DFT results

ordered MgPbSe₁.₅Te₀.₅ (space group P1), neutral V_Mg defect (next to 5 Se and 1 Te), 32-atom cell, from the pure elements / HSE (remark: doubtful: it includes the strain energy of another functional's geometry) / defect formation energy 3.5 eV
ordered GaTe₀.₃₇₅Se₀.₃₇₅S₀.₂₅ (space group Cm), neutral V_Ga defect (site 8 of 8), 32-atom cell, from the pure elements / r2SCAN+D3(BJ) (remark: doubtful: it includes the strain energy of another functional's geometry) / defect formation energy 2.6 eV